Computed values

La5Li2O26Si6Y3 in P3, No. 143
functional: HSE06
calculated E_g: 5.04 eV

Pd4AuHg3 in P4/mmm, (312) surface
functional: r2SCAN
workfunction: 4.60 eV